DFT results

Crystal; Symmetry; Functional; Static dielectric constant; observed
ScTaO₄; P2₁/c; r2SCAN; 64; -
Ba₂PdF₆; Cmce; r2SCAN; 7; -
Cs₂Mg(H₂P₂O₇)₂·2H₂O; P1̄; r2SCAN; 5; -
MgCr₂Sb₂(PO₄)₄; P1̄; r2SCAN+U and HSE06; 12; -
calcite CaCO₃; -; r2SCAN; 8; static permittivity = 8 (calcite, 300 K)
SO₃; P2₁/c; r2SCAN and r2SCAN+rVV10; 5; SO3 (phase not stated): static permittivity = 3.64 (292 K, at 357 MHz)
DyMoO₄Br; P1̄; r2SCAN; 11; -
SrSeO₃; P2₁/m; r2SCAN; 12; -
Nb2Ru3Ge2; R3m; r2SCAN; 56; -
Rb₂Pt₃S₄; Fmmm; r2SCAN and r2SCAN+rVV10; 9; -
FeAlCrO₄; C2/c; r2SCAN+U and HSE06; 13; -
defect chalcopyrite HgIn₂Te₄; -; r2SCAN and r2SCAN+rVV10; 14; HgIn2Te4 (defect stannite, I-42m): static permittivity = 11.06 (single crystal, in the basal plane, 300 K, infrared reflectivity)
SnSiS3; P21/c; r2SCAN and r2SCAN+rVV10; 18; -
BaTi4O9; Pmmn; r2SCAN; 46; static permittivity = 38 (ceramic, at 7 GHz)
LaYCu₂O₄; P3̄m1; r2SCAN; 12; -
KNaGeO₃; Pna2₁; r2SCAN; 8; -
K₆CdO₄; P6₃mc; r2SCAN; 9; -
YBiO4; C2/c; r2SCAN; 19; -
Mo3Te2Se4; P3m1; r2SCAN and r2SCAN+rVV10; 14; -
SrCaMnGaO₅; C2; r2SCAN+U and HSE06; 14; -
SnSb4O12; I4/mmm; r2SCAN; 12; -
Na2Pt(OH)6; P-3; r2SCAN and r2SCAN+rVV10; 6; -
ZnNiScO₄; C2/c; r2SCAN+U and HSE06; 12; -
RbCu2TaSe4; Ama2; r2SCAN and r2SCAN+rVV10; 8; -